Calculations on Ti2ZrHfP2 [No. 107] with r2SCAN yield a number of electrons in occupied 5d states per Hf atom of 3.2, a Hf 5d-band center vs. EF (occupied states) of -2.66 eV, a number of electrons in occupied 4d states per Zr atom of 3.2, a Zr 4d-band center vs. EF (occupied states) of -2.52 eV, a number of electrons in occupied 3d states per Ti atom of 3.1 and a Ti 3d-band center vs. EF (occupied states) of -1.61 eV.
Calculations on Sn4SbTe2S [No. 10] with r2SCAN+rVV10 yield a number of electrons in occupied 5s states per Sn atom of 1.8, a Sn 5s-band center vs. EF (occupied states) of -6.33 eV, a number of electrons in occupied 5p states per Sn atom of 2.0, a number of electrons in occupied 5s states per Sb atom of 1.6, a Sb 5s-band center vs. EF (occupied states) of -9.33 eV and a number of electrons in occupied 5p states per Sb atom of 3.5.
With r2SCAN+rVV10, we obtain for Rb2BeCl4 [P21/m] a number of electrons in occupied 4p states per Rb atom of 6.0, a DOS-weighted average of E − E_VBM over occupied Rb 4p states of -8.38 eV, a number of electrons in occupied 3p states per Cl atom of 5.6 and a DOS-weighted average of E − E_VBM over occupied Cl 3p states of -1.10 eV.
With r2SCAN, we obtain for CeCdAsO [P4/nmm] a number of electrons in occupied 4s states per As atom of 1.7, a DOS-weighted average of E − E_VBM over occupied As 4s states of -11.24 eV, a number of electrons in occupied 4p states per As atom of 4.3, a DOS-weighted average of E − E_VBM over occupied As 4p states of -2.96 eV, a number of electrons in occupied 2p states per O atom of 4.7 and a DOS-weighted average of E − E_VBM over occupied O 2p states of -4.61 eV.
With r2SCAN+rVV10, we obtain for UHICl [R3m] a number of electrons in occupied 5p states per I atom of 5.1, a DOS-weighted average of E − E_VBM over occupied I 5p states of -3.64 eV, a number of electrons in occupied 3p states per Cl atom of 5.3 and a DOS-weighted average of E − E_VBM over occupied Cl 3p states of -5.44 eV.
With r2SCAN, we obtain for Zn3W2Sc4C3 [No. 15] a number of electrons in occupied 3d states per Sc atom of 1.9, a Sc 3d-band center vs. EF (occupied states) of -2.11 eV, a number of electrons in occupied 5d states per W atom of 5.0, a W 5d-band center vs. EF (occupied states) of -3.01 eV, a number of electrons in occupied 3d states per Zn atom of 9.9 and a Zn 3d-band center vs. EF (occupied states) of -7.04 eV.
With r2SCAN, we obtain for TiRhSi [Pnma] a number of electrons in occupied 3d states per Ti atom of 2.9, a Ti 3d-band center vs. EF (occupied states) of -1.90 eV, a number of electrons in occupied 4d states per Rh atom of 8.3, a Rh 4d-band center vs. EF (occupied states) of -3.45 eV, a number of electrons in occupied 3p states per Si atom of 3.0 and a Si 3p-band center vs. EF (occupied states) of -3.77 eV.
Calculations on KMo2O2Cl6 [C2/m] with r2SCAN+U+rVV10 yield a number of electrons in occupied 3p states per K atom of 6.0, a K 3p-band center vs. EF (occupied states) of -12.48 eV, a number of electrons in occupied 4d states per Mo atom of 3.9, a Mo 4d-band center vs. EF (occupied states) of -4.19 eV, a number of electrons in occupied 2p states per O atom of 4.7 and an O 2p-band center vs. EF (occupied states) of -4.57 eV.
Calculations on Ni2MnTa [No. 123] with r2SCAN yield a number of electrons in occupied 5d states per Ta atom of 4.2, a Ta 5d-band center vs. EF (occupied states) of -3.28 eV, a number of electrons in occupied 3d states per Mn atom of 5.8, a Mn 3d-band center vs. EF (occupied states) of -2.44 eV, a number of electrons in occupied 3d states per Ni atom of 8.8 and a Ni 3d-band center vs. EF (occupied states) of -2.53 eV.
Calculations on Sr2Ag6Zn [P-3m1] with r2SCAN yield a number of electrons in occupied 4d states per Ag atom of 9.9, an Ag 4d-band center vs. EF (occupied states) of -4.87 eV, a number of electrons in occupied 3d states per Zn atom of 10 and a Zn 3d-band center vs. EF (occupied states) of -7.28 eV.
Calculations on InPt4Sc3 [No. 51] with r2SCAN yield a number of electrons in occupied 3d states per Sc atom of 1.8, a Sc 3d-band center vs. EF (occupied states) of -3.10 eV, a number of electrons in occupied 5d states per Pt atom of 9.0, a Pt 5d-band center vs. EF (occupied states) of -3.66 eV, a number of electrons in occupied 5s states per In atom of 1.2 and an In 5s-band center vs. EF (occupied states) of -6.56 eV.
Calculations on CsI4 [No. 14] with r2SCAN+rVV10 yield a number of electrons in occupied 5p states per Cs atom of 6.0, a DOS-weighted average of E − E_VBM over occupied Cs 5p states of -7.44 eV, a number of electrons in occupied 5p states per I atom of 5.2 and a DOS-weighted average of E − E_VBM over occupied I 5p states of -1.60 eV.